Computed values

| compound | space group | system | theory | remark | result |
|---|---|---|---|---|---|
| SnSi3O8 | Immm | neutral Si vacancy (site 1 of 2), 48-atom cell | DFT-r2SCAN | - | net spin moment of the cell 3.926 μB; largest spin moment on one atom 0.405 μB |
| Ga4AsPSb2 | Pm | neutral P interstitial, 32-atom cell | DFT-r2SCAN | - | net spin moment of the cell 1 μB; largest spin moment on one atom 0.192 μB |
| boron nitride | P-6m2, no. 187 | S-on-N substitution (site 1 of 2), substitution level 1/18 | DFT (LDA) | doubtful: the cell's symmetry or starting geometry may have kept it from a lower structure | net spin moment of the cell 0.312 μB; largest spin moment on one atom 0.013 μB |
| HfS4Sn | P-3m1, no. 164 | Nb-on-Hf substitution, substitution level 1/4 | LDA (VWN) | doubtful: the moment doesn't fit the electron count, so bands are partly filled on this k-mesh | net spin moment of the cell 0.666 μB; largest spin moment on one atom 0.327 μB |
| BaCd4P4Sr | P-1, no. 2 | Ge-on-P substitution (site 1 of 2), substitution level 1/12 | DFT-PBEsol | doubtful | net spin moment of the cell 0.196 μB; largest spin moment on one atom 0.036 μB |
| HfSe4Zr | - | neutral Hf vacancy in a sheet, cell size N_atoms = 24 | DFT-r2SCAN | doubtful: the moment doesn't fit the electron count, so bands are partly filled on this k-mesh | net spin moment of the cell 0.505 μB; largest spin moment on one atom 0.138 μB |
| scheelite-type CaMoO4 | I41/a | N substituting for O, 6.25% N | DFT-PBEsol | - | net spin moment of the cell 1 μB; largest spin moment on one atom 0.619 μB |
| chalcopyrite magnesium silicon nitride | - | Al-on-Si substitution, x_Al = 25% | DFT (LDA) | - | net spin moment of the cell 0.999 μB; largest spin moment on one atom 0.077 μB |
| AlGa2InO6 | R3, no. 146 | Pb-on-In substitution, substitution level 1/4 | DFT-PBE | - | net spin moment of the cell 0.926 μB; largest spin moment on one atom 0.225 μB |
| AlGa3P4 | Pmm2, no. 25 | neutral Al vacancy, cell size N_atoms = 32 | DFT-PBEsol | doubtful: the moment doesn't fit the electron count, so bands are partly filled on this k-mesh | net spin moment of the cell 1.887 μB; largest spin moment on one atom 0.153 μB |
| wurtzite aluminum nitride | - | neutral N vacancy, cell size N_atoms = 36 | r²SCAN+D3(BJ) | doubtful | net spin moment of the cell 1 μB |
| hexagonal lithium phosphide | - | S-on-P substitution, substitution level 1/6 | PBE+D3(BJ) | doubtful: the moment doesn't fit the electron count, so bands are partly filled on this k-mesh | net spin moment of the cell 0.852 μB; largest spin moment on one atom 0.014 μB |
| Be4Se3S | P-43m | Br substituting for S, 1 in 4 | SCAN | doubtful | net spin moment of the cell 0.103 μB; largest spin moment on one atom 0.005 μB |
| GaAl3N4 | P3m1 | C substituting for N (site 2 of 4), under +3% of biaxial strain in the (0001) plane, 1 in 16 | DFT-PBEsol | - | net spin moment of the cell 0.999 μB; largest spin moment on one atom 0.249 μB |
| orthorhombic ruthenium ditelluride | - | Ta-on-Ru substitution, substitution level 1/8 | WC | doubtful | net spin moment of the cell 0.149 μB; largest spin moment on one atom 0.045 μB |
| Ga5P3As2 | Cm | neutral As vacancy (site 2 of 2), 30-atom cell | DFT-HSE06 | - | net spin moment of the cell 1 μB; largest spin moment on one atom 0.145 μB |
| Ba3NBi | Pm-3m | C substituting for N, 25% C | DFT (LDA) | doubtful: the moment doesn't fit the electron count, so bands are partly filled on this k-mesh | net spin moment of the cell 0.852 μB; largest spin moment on one atom 0.404 μB |
| Cs2ZrBr3I3 | R3m | neutral Cs vacancy (site 2 of 2), 36-atom cell | DFT-r2SCAN | doubtful | net spin moment of the cell 0.994 μB |
| In2Ga5P7 | Imm2 | Hg substituting for Ga (site 1 of 3), 10% Hg | DFT-r2SCAN | doubtful | net spin moment of the cell 0.407 μB; largest spin moment on one atom 0.047 μB |
| Hg3S2Se | C2, no. 5 | Bi-on-S substitution, substitution level 1/8 | PBE+D3 | doubtful: the moment doesn't fit the electron count, so bands are partly filled on this k-mesh | net spin moment of the cell 0.661 μB; largest spin moment on one atom 0.269 μB |
| Al6NP5 | P31m, no. 157 | neutral H in an interstitial position, cell size N_atoms = 36 | DFT-PBEsol | doubtful: the moment doesn't fit the electron count, so bands are partly filled on this k-mesh | net spin moment of the cell 0.852 μB; largest spin moment on one atom 0.101 μB |
| silicon dioxide | P1, no. 1 | Ga-on-Si substitution (site 4 of 4), substitution level 1/8 | DFT-PBEsol | doubtful | net spin moment of the cell 0.050 μB; largest spin moment on one atom 0.135 μB |
| manganese(II) metaphosphate | P-31m, no. 162 | F-on-O substitution, substitution level 1/18 | DFT-PBEsol | - | net spin moment of the cell 14.03 μB; largest spin moment on one atom 4.320 μB |
| C2SiTi | P63mc, no. 186 | Sb-on-Ti substitution, x_Sb = 25% | DFT-r2SCAN | doubtful: the moment doesn't fit the electron count, so bands are partly filled on this k-mesh | net spin moment of the cell 0.778 μB; largest spin moment on one atom 0.188 μB |
| MoS8W3 | P-6m2, no. 187 | Ta-on-W substitution (site 1 of 2), x_Ta = 16.7% | DFT-r2SCAN | doubtful | net spin moment of the cell 0.179 μB; largest spin moment on one atom 0.079 μB |
| CoRu7Ge4Si4 | P1 | far pair | DFT (LDA) | - | net spin moment of the cell 1.997 μB; largest spin moment on one atom 0.670 μB |
| Al2GaInN4 | P3m1, no. 156 | Zn-on-Ga substitution, substitution level 1/4 | DFT-PBEsol | doubtful | net spin moment of the cell 0.123 μB; largest spin moment on one atom 0.022 μB |
| O6PbSnTi2 | P4mm, no. 99 | F-on-O substitution (1-fold site), x_F = 16.7% | LDA+U | doubtful: the cell isn't fully relaxed | net spin moment of the cell 1 μB; largest spin moment on one atom 0.829 μB |
| AlIn3NP3 | Amm2, no. 38 | neutral In vacancy (next to 1 N), cell size N_atoms = 32 | DFT-PBE | - | net spin moment of the cell 1.022 μB; largest spin moment on one atom 0.387 μB |
| magnesite (MgCO3) | R-3c | H substituting for O, 1 in 18 | DFT-PBEsol | - | net spin moment of the cell 1 μB; largest spin moment on one atom 0.327 μB |
| alpha-lithium nitride | - | neutral Li vacancy (2-fold site), cell size N_atoms = 32 | DFT-HSE06 | doubtful | net spin moment of the cell 1 μB |
| AsGa2In2P3 | R3m, no. 160 | neutral In vacancy (next to 1 As and 3 P), cell size N_atoms = 32 | PBE+D3(BJ) | doubtful: the moment doesn't fit the electron count, so bands are partly filled on this k-mesh | net spin moment of the cell 0.559 μB; largest spin moment on one atom 0.034 μB |